Computed values

With HSE06-D3(BJ)//r2SCAN+rVV10, we obtain for the etch step (*Si)SiF3 + Br(g) → *Si• + SiBrF3(g) (Br• breaking the last Si-Si back bond; once the site has reacted with 2 F2) on (111) surface of silicon with one F atop every top-layer Si atom (in-plane supercell area: 1.15 nm2) (remark: this method missed its lab check on barriers; an adsorbed atom starts beneath the surface; semilocal DFT tends to lower or remove radicals' barriers) an overall barrier (largest rise from any state to a later one, desorption included) of 0.51 eV.
Calculations on the inward O diffusion step at the NiSi(010) surface terminated by Ni and Si (lattice setting b < a < c, most weakly held atom of the O overlayer at 10.4 × 10¹⁴ atoms/cm² (6 per cell), the remaining atoms left on the surface, initial state the most stable surface site, final state the most stable site at depth ≤ 2.15 Å) with r2SCAN+rVV10 on rescaled rev-vdW-DF2 geometries (remark: not checked against measurements; a whole plane shifted sideways, so it may depend on the slab's size) yield an overall barrier (without zero-point energy) of 2.61 eV.
Calculations on the etch step *Si + *NH2 + HBr(g) → *Si-Br + NH3(g) (HBr turning NH2 into NH3; once the site has reacted with 2 HBr) on bare β-Si3N4(0001) (1.50 nm² cell) with HSE06-D3(BJ)//r2SCAN+rVV10 (remark: not checked against measurements; a higher saddle may lie on the way; a ligand bridges two atoms, which the equation doesn't show; includes a rearrangement after desorption; the surface is metastable, as it has a lower form) yield an overall barrier (largest rise from any state to a later one, desorption included) of 2.11 eV.
With rev-vdW-DF2, we obtain for inward diffusion of O at the Si-terminated hexagonal MoSi2(10-11) surface (1.4 O atoms/nm², from its most stable site on the surface to that up to 2.15 Å deep) (remark: not checked against measurements; the saddle leads to a state with a displaced host atom) an overall barrier (without zero-point energy) of 2.46 eV, a zero-point correction to the barrier of -0.04 eV and a rate prefactor (300 °C) of 8.8e+12 s⁻¹.
Calculations on outward H diffusion at Rh(100) (H coverage 15.5 nm⁻² (9 per cell), least strongly bound atom, lowest-energy site at depth 2.15–4.3 Å → lowest-energy subsurface site at depth ≤ 2.15 Å, others stay on the surface) with RPBE on rescaled rev-vdW-DF2 geometries (remark: not checked against measurements) yield an overall barrier (without zero-point energy) of 0.42 eV.
Calculations on the reaction O-AlMeCl* + H2O2 → O-AlCl(OMe)* + H2O (oxidant's insertion; following O-H* + AlMe2Cl → O-AlMeCl* + CH4; the grafted Al is bonded to one O and two OH of the surface) on hydroxylated α-Al₂O₃(0001) surface bearing 15.3 bridging OH per nm² (computational cell spanning 1.37 nm^2) with rev-vdW-DF2//r2SCAN+rVV10 (remark: not checked against measurements) yield an overall barrier (largest rise from any state to a later one, desorption included) of 0.58 eV.
Calculations on the ligand transfer F* + SOCl2 → Cl* + SOFCl, which hands Cl to a top Zr atom (originally bonded to 5 F and 3 O) on fluorinated monoclinic ZrO2(-111), with 18.0 F per nm² (1.33 nm² cell) with ωB97M-V//r2SCAN+rVV10 (remark: r2SCAN+rVV10 missed its lab check on barriers; a lower path may exist; other bonds change too; the barrier may be largely the molecule's release from another site; the ligand ends on another atom; the products lie above the transition state; the saddle covers only part of the step; the saddle may be that of another motion; the starting site has a lower form; the surface is metastable, as it has a lower form) yield an overall barrier (largest rise from any state to a later one, desorption included) of 1.08 eV.
With r2SCAN+rVV10, we obtain for the reaction O-Ti(NMe2)3* + H2O → O-Ti(NMe2)2(OH)* + HNMe2 (co-reactant's ligand exchange; following O-H* + Ti(NMe2)4 → O-Ti(NMe2)3* + HNMe2; the grafted Ti is bonded to two O of the surface) on amorphous InGaZnO4 with 6.9 OH per nm² (1.16 nm² cell) (remark: this method missed its lab check on barriers; a higher saddle may lie on the way; one patch of a glass that a learned potential made; the path ends above the lowest product, and the step's own rise may be far lower) an overall barrier (largest rise from any state to a later one, desorption included) of 1.06 eV.